At the r2SCAN+rVV10 level, VW$_{3}$Se$_{5}$Te$_{3}$ (#156) shows a volume of 23 Å³/atom.

According to PBEsol, Ti$_{2}$FeCoNi$_{2}$GaAl (#25) has a density of states within about 0.2 eV of the Fermi level of 0.777 states/eV per atom, a spin polarisation near the Fermi level of 11.54 % and a largest spin moment on one atom of 0.668 μB.

At the PBEsol level, Sc$_{6}$Bi$_{2}$SbTe$_{3}$ (#12) shows a volume of 25 Å³/atom.

According to HSE06, Cr$_{2}$Ir (#227) ((001) in-plane biaxial strain of +1%) has a calculated band gap of 0.0 eV.

At the SevenNet-l3i5+D3(BJ) (machine-learned potential) level, AlSiO$_{3}$ (#162) ([1-100] axis strained uniaxially by -2%) shows a volume of 11 Å³/atom.

According to HSE06, Cu2Ge3 (P63/mmc) (on the lattice of Au2Ge3) has a density of states within about 0.2 eV of the Fermi level of 0.414 states/eV per atom.

At the PBEsol level, HfNbSi$_{2}$C$_{4}$ (#156) shows a reflectance at 589 nm of 34.49 %, a refractive index at 589 nm of 3.220, an extinction coefficient at 589 nm of 1.361, a refractive index at 193 nm of 2.341 and an extinction coefficient at 193 nm of 2.478.

According to HSE06, HfRh4In2Si (P4/mmm) (+2% biaxial strain in the (001) plane, other dimensions held) has a calculated band gap of 0.0 eV.

According to PBEsol, MnSbS$_{2}$Br (#12) ((001) in-plane biaxial strain of -1%) has a net moment of 1.0 μB/atom.

At the mTASK level, ZnB2O4 (I4/m) shows a mean electron mass of 0.68 m_e.

At the r2SCAN level, Mn3HgS2Se2 (R3m) shows a net moment of 1.9 μB/atom.

According to r2SCAN, YMoN$_{2}$ (#166) has a volume of 12 Å³/atom.